According to r²SCAN, an O atom (bonded to 1 In, 1 Ga and 1 Zn; to 1 In, 1 Ga and 2 Zn without the defect; 2.86 Å from the defect) at an O vacancy (charge 0; the missing O was bonded to 1 In and 2 Zn; nearest metals Zn at 1.4 Å, In at 1.7 Å, Zn at 1.8 Å, In at 3.2 Å and Zn at 3.5 Å) in non-crystalline InGaZnO4 formed by cooling at 270 kelvin per picosecond (remark: such values missed their lab check; a learned potential made the glass; the structure isn't a minimum in HSE06; the sign means little, as η is near 1) has a NQCC C_Q for ¹⁷O of -4.96 MHz and a η (EFG) of 0.90.